| Crystal | Case | Functional | Remark | Thermodynamic energy threshold E<sub>thr</sub> at 0 K [eV] |
|---|---|---|---|---|
| the gas-phase dissociative ionization e⁻ + HNC → NH⁺ + C + 2 e⁻ | parent molecule: hydrogen isocyanide | CCSD(T)//ωB97X-D3(BJ) | a ground state's spin is unsure; spin-contaminated | 22.46 |